Q: What does LDA give for bismuth incorporated on the titanium sublattice in orthorhombic lanthanum titanium trioxide [Pnma] (site fraction 1/8)?
A: The DOS within ~0.4 eV of EF is 0.484 states/eV per atom.

Q: What does MS1 give for Zr substituting for Pt in 1T-PtSe2 [P-3m1] (1 in 9)?
A: The DOS within ~0.4 eV of EF is 0.198 states/eV per atom.

Task: estimate the r2SCAN+rVV10 result for gold incorporated on the nickel sublattice in NbNi2 [Fd-3m] (site fraction 1/16).
Answer: DOS within ~0.4 eV of EF 0.942 states/eV per atom, spin polarisation near the Fermi level 8.20 %, total spin magnetic moment of the cell 11.07 Bohr magnetons and maximum site-projected spin moment 0.645 Bohr magnetons

Q: What does r²SCAN give for ordered Hf0.375Ti0.625Si [Pm]?
A: The DOS within ~0.4 eV of EF is 0.339 states/eV per atom.

Task: estimate the HSE06 result for selenium incorporated on the tellurium sublattice (next to 3 Ag and 3 Sb) in Ag4GeSb3Te8 [R-3m] (site fraction 1/16).
Answer: DOS within ~0.4 eV of EF 0.219 states/eV per atom

Q: What does SCAN+rVV10 give for spinel Mg2VO4?
A: The DOS within ~0.4 eV of EF is 0.363 states/eV per atom, the spin polarisation near the Fermi level is 100 % and the maximum site-projected spin moment is 1.022 Bohr magnetons.

Q: What does HISS give for silver incorporated on the palladium sublattice (site 3 of 4) in Pd9NiIn2 [P4/mmm] (site fraction 1/18) (remark: doubtful: the cells may be in different spin or electronic states, so their differences needn't come from the stated change)?
A: The DOS within ~0.4 eV of EF is 0.342 states/eV per atom, the spin polarisation near the Fermi level is -27.02 % and the total spin magnetic moment of the cell is 4.956 Bohr magnetons.

Q: What does GAM give for Sr2PdNi3Sn4 [P-4m2]?
A: The DOS within ~0.4 eV of EF is 0.612 states/eV per atom.

Task: estimate the r2SCAN-L result for a neutral vacant manganese site in Ba2IrMnO6 [Fm-3m] (40 atoms per supercell) (remark: doubtful: the cells may be in different spin or electronic states, so their differences needn't come from the stated change).
Answer: DOS within ~0.4 eV of EF 0.459 states/eV per atom, spin polarisation near the Fermi level 46.77 % and total spin magnetic moment of the cell 19.64 Bohr magnetons

Q: What does r²SCAN give for a neutral Co vacancy in TaCo2Cu [P4/mmm] (32-atom cell)?
A: The DOS within ~0.4 eV of EF is 0.425 states/eV per atom.

Q: What does PBEsol give for a neutral Pd-on-Sc antisite (14-fold site) in Sc4PdAu2Ga [R-3m] (32-atom cell)?
A: The DOS within ~0.4 eV of EF is 0.664 states/eV per atom.

Q: What does HSE06 give for Fe5Ag4Ni [Pmmm]?
A: The DOS within ~0.4 eV of EF is 0.375 states/eV per atom, the spin polarisation near the Fermi level is -44.25 % and the maximum site-projected spin moment is 3.304 Bohr magnetons.

Q: What does HSE06 give for a neutral La vacancy in La2Ru3RhGe4 [P-4m2] (30-atom cell)?
A: The DOS within ~0.4 eV of EF is 0.360 states/eV per atom.

Q: What does PBEsol give for ordered TiMn4Al0.75Ga0.25 [P-43m]?
A: The DOS within ~0.4 eV of EF is 1.241 states/eV per atom and the mixing enthalpy with respect to F-43m TiMn4Al and F-43m TiMn4Ga is -0.361 meV/atom.

Q: What does r²SCAN give for ordered Hf0.5Zr0.5NbN2 [P-1]?
A: The DOS within ~0.4 eV of EF is 0.254 states/eV per atom.

Q: What does rev-vdW-DF2 give for a neutral vacant niobium site (next to 4 C and 2 N) in Hf4Nb2C3N3 [P2/m] (24 atoms per supercell)?
A: The DOS within ~0.4 eV of EF is 0.215 states/eV per atom.

Q: What does MS0 give for neutral indium on the barium site in BaZnIn3 [I4mm] (25 atoms per supercell)?
A: The DOS within ~0.4 eV of EF is 0.382 states/eV per atom.

Q: What does r²SCAN give for RbAmCO5 [P63/mmc] (remark: doubtful)?
A: The DOS within ~0.4 eV of EF is 0.372 states/eV per atom and the spin polarisation near the Fermi level is 100 %.

Task: estimate the PBEsol result for neutral tantalum on the ruthenium site (14-fold site) in TaRu3Si2 [P4/mmm] (24 atoms per supercell).
Answer: DOS within ~0.4 eV of EF 0.563 states/eV per atom

Q: What does WC give for HfNi2B2 [I4/mmm]?
A: The DOS within ~0.4 eV of EF is 0.543 states/eV per atom.

Task: estimate the PBEsol result for neutral magnesium on the palladium site in MgLaPdSi2 [I-4m2] (25 atoms per supercell).
Answer: DOS within ~0.4 eV of EF 0.298 states/eV per atom

Q: What does HSE06 give for a neutral vacant europium site in EuBi2O4Cl [P4/mmm] (32 atoms per supercell) (remark: doubtful: the run may have ended in a false, metastable or unconverged electronic or spin state)?
A: The DOS within ~0.4 eV of EF is 0.210 states/eV per atom and the spin polarisation near the Fermi level is 70.19 %.

Task: estimate the r2SCAN+rVV10 result for a neutral Ge-on-Mn antisite (next to 8 Mn and 4 Si) in Mn6GeSi [P4/mmm] (32-atom cell).
Answer: DOS within ~0.4 eV of EF 0.632 states/eV per atom, spin polarisation near the Fermi level -33.42 %, total spin magnetic moment of the cell 59.72 Bohr magnetons and maximum site-projected spin moment 3.423 Bohr magnetons

Task: estimate the HSE12 result for iridium incorporated on the rhodium sublattice in ScRh2Ni [P4/mmm] (site fraction 1/16).
Answer: DOS within ~0.4 eV of EF 0.603 states/eV per atom

Q: What does HSE06 give for a neutral vacant rhodium site (site 3 of 3) in V3Rh5 [Amm2] (32 atoms per supercell)?
A: The DOS within ~0.4 eV of EF is 0.711 states/eV per atom.

Task: estimate the PBEsol result for Ba3Au3Ag2 [Cmcm].
Answer: DOS within ~0.4 eV of EF 0.437 states/eV per atom, Hill shear modulus 18.14 GPa, Young's modulus E in the Hill approximation 47.59 GPa, ν (Hill average) 0.312, polycrystalline longitudinal elastic wave velocity vl 2.703 km/s and polycrystalline transverse sound velocity 1.413 km/s

Q: What does BEEF-vdW give for Ti substituting for Hf in MgHfZrPd [P4mm] (1 in 8)?
A: The DOS within ~0.4 eV of EF is 0.627 states/eV per atom.

Q: What does HSEsol give for ZrAu4 [I4/mmm] (remark: doubtful: a reported test of magnetic order or of stability may not show what is said of it)?
A: The DOS within ~0.4 eV of EF is 0.367 states/eV per atom.

Task: estimate the BEEF-vdW result for Cu substituting for Ir (site 3 of 3) in Ca2Ir4NiP3 [P-4m2] (1 in 12).
Answer: DOS within ~0.4 eV of EF 0.517 states/eV per atom

Task: estimate the mTASK result for a neutral vacant lanthanum site (next to 5 Ga and 2 Rh) in La4RhGa3 [Pmm2] (32 atoms per supercell).
Answer: DOS within ~0.4 eV of EF 0.684 states/eV per atom

Q: What does rVV10 give for sulfur incorporated on the selenium sublattice (site 1 of 4) in ZrSn3Se8 [P-1] (site fraction 1/16)?
A: The DOS within ~0.4 eV of EF is 0.346 states/eV per atom.

Q: What does vdW-DF3-opt2 give for ScPd2Cu [P4/mmm]?
A: The DOS within ~0.4 eV of EF is 0.427 states/eV per atom.